Calculated properties

Formula	System	Theory	Remark	Result
surface-bound Si(CH3)2(OC(CH3)(CHC(CH3)(O))) on Mo(110)	-	r²SCAN+rVV10//rev-vdW-DF2	the same calculation in rev-vdW-DF2 missed its lab check	formation energy (against CH4(g), H2O(g), SiH4(g) and H2(g)) 2.16 eV
atomic B adsorbed on Rh(111)	-	optB88-vdW//rev-vdW-DF2	the same calculation in rev-vdW-DF2 missed its lab check	formation energy (against BH3(g) and H2(g)) -1.14 eV
c-[CH(SiI2)CHCHCHCH] adsorbed on TaSi2(10-12) with Si termination	-	RPBE//rev-vdW-DF2	the same calculation in rev-vdW-DF2 missed its lab check; some starts fell apart, so it may be short-lived	formation energy (against HI(g), SiH4(g), CH4(g) and H2(g)) 5.21 eV
O interstitial in amorphous In-Zn-O (In:Zn = 1:5)	at a site where it rests at charge 0 as a peroxide ion, with O bonded to In at 2.19 Å, Zn at 2.32 Å, and O bonded to Zn at 1.99 Å, Zn at 2.02 Å, In at 2.34 Å, Fermi level at the conduction band minimum, against ½O2	DD-PBE0	a learned potential made the glass; not checked against measurements, and a related check on crystals missed; one site in one model	formation energy (charge -2) -1.92 eV
Zn(Me-amd) adsorbed on Cu(111)	Me-amd: N,N'-dimethylacetamidinate	rev-vdW-DF2	this method missed its lab check	formation energy (against Zn(s), CH4(g), NH3(g) and H2(g)) 3.79 eV
Al(C2H5)3F adsorbed on Al/Ir-terminated IrAl(110)	-	rev-vdW-DF2	this method missed its lab check; a bond is so stretched that an adsorbate may be little more than its pieces	formation energy (against Al(s), CH4(g), HF(g) and H2(g)) 1.07 eV
SiBr3 adsorbed on Si-terminated NbSi2(10-12)	-	optB88-vdW//rev-vdW-DF2	the same calculation in rev-vdW-DF2 missed its lab check; some starts fell apart, so it may be short-lived	formation energy (against HBr(g), SiH4(g) and H2(g)) -3.53 eV
V_O near the a-ZrO2/a-SiO2 interface	2.7 Å from interface 1 on the amorphous ZrO2 side, bonded to 3 Zr atoms, EF at the valence-band top of amorphous ZrO2, relative to molecular O2	HSE06	one site in one model; includes a wider rearrangement of the stack; not converged with the cell's size; not checked against measurements	formation energy (charge +1) 0.89 eV; formation energy (charge 0) 5.55 eV